Compound; Space group; System; Method; Remark; Result
aqueous protolytic equilibrium [Sn(NH3)2(H2O)2]²⁺ ⇄ [Sn(NH3)2(OH)(H2O)]⁺ + H⁺; -; -; r²SCAN-D4/SMD//B3LYP-D4 with 12 explicit outer waters; "the same calculation in ωB97M-V/SMD missed its lab check; the method's mean absolute error on like measurements is 2.6 log units"; pKa (25 °C) 0.8
CH3NCH2O adsorbate on Cu(111); -; -; rev-vdW-DF2; this method missed its lab check; formation energy relative to CH4(g), NH3(g), H2O(g) and H2(g) 2.76 eV
silicon dangling bond backed by two Si and one Ge near the interface of SiO2 on Si0.5Ge0.5(001) biaxially strained to Si; -; Si0.5Ge0.5 side of interface 2, d = 0.8 Å; HISS; "one site in one model; the same calculation in HSE06 failed its lab check on Si and SiC"; effective correlation energy U_eff at charge state 0 1.14 eV
gas-phase reaction Cu(thd)2 → Cu(thd) + thd; -; thd: 2,2,6,6-tetramethyl-3,5-heptanedionato; ωB97M-V//PBE0-D3(BJ); not checked against measurements; "bond-breaking enthalpy at 298 K 313.9 kJ/mol; reaction Gibbs energy, ΔrG, at T = 298 K and p = 1 bar 246 kJ/mol; reaction Gibbs energy, ΔrG, at T = 500 K and p = 1 bar 197 kJ/mol; reaction Gibbs energy, ΔrG, at T = 700 K and p = 1 bar 149 kJ/mol"
gas-phase dissociation HNMe2 → NMe2 + H; -; parent molecule: dimethylamine; r²SCAN-D4//ωB97X-D3(BJ); not checked against measurements; bond dissociation energy at 0 K 3.69 eV
Si-doped GaN (P63mc, 2.08% of Ga sites substituted, 9.2×10²⁰ cm⁻³); -; periodically repeated neutral dopants, lattice constants fixed at the undoped r2SCAN values, no SOC; HSE06 on r²SCAN geometries; not checked against measurements; penetration of the Fermi level into the conduction band of the impurity-free host with as many electrons in a uniform positive background 1.187 eV
reaction Ir(acac)(CO)2* → Ir(CH3C(O)CC(CH3)O)(CO)2* + H* on Ir(211); -; acac: acetylacetonate; rev-vdW-DF2; this method puts whole depositions too far uphill; reaction energy at infinite separation of the adsorbed species -0.46 eV
the gas-phase reaction AlH(CH3)I → Al(CH3) + HI; -; -; r²SCAN-D4//PBE0-D3(BJ); "the same calculation in ωB97M-V missed its lab check on main-group barriers; the saddle lies below the separated products"; ΔH‡ at 298 K for one step 236.2 kJ/mol
4H-silicon carbide; P63mc, No. 186; complex of a substitutional Ga impurity at the Si site and a C self-interstitial, 4H structure, net charge +1, Cs-symmetric geometry; PBEsol at r²SCAN's lattice; -; C–C bond length at the defect 1.263 Å
the reaction CH3CH(C)NCHC* + O* → CH3C(C)NCHC* + OH* on Ni(111); -; -; harmonic transition-state theory on RPBE//rev-vdW-DF2; -; "log10 of the forward reaction rate per site in s⁻¹ at unit coverages and 200 °C 3.9; log10 of the forward reaction rate per site in s⁻¹ at unit coverages and 300 °C 5.5; log10 of the forward reaction rate per site in s⁻¹ at unit coverages and 400 °C 6.7; lg(k_rev/s⁻¹) at 300 °C, site-normalised, unit coverages 1.7"
gas-phase reaction BeBr2 → BeBr + Br; -; -; PBE0-D3(BJ); -; "reactant Be-Br distance to the leaving group 1.945 Å; total Mayer-Wiberg bond order to the leaving ligand 0.58; relaxed bond stiffness (inverse compliance) of the bond being cleaved 261 N/m; Bader charge of the leaving ligand in the reactant -0.84 e; ΔE_elec for dissociation into unrelaxed fragments 476 kJ/mol"
Ag adatom on freestanding 1H-MoS2 (monolayer, ε = 4% biaxial tension) with one S vacancy on each side, nearest to each other; -; -; r²SCAN+rVV10; this method missed its lab check; "adsorption energy at the most stable site, relative to the isolated atom (positive = bound) 3.01 eV; energy of the transition state for crossing the sheet, with the free atom as zero -1.32 eV; formation energy at the most stable site, referenced to bulk Ag 0.15 eV; E_f of the penetration transition state (μ_Ag = bulk Ag) 1.84 eV; lowest-energy-site energy with respect to an adatom on the pristine monolayer -1.89 eV; transition-state energy for passing through the sheet, relative to an adatom on the pristine sheet -0.20 eV"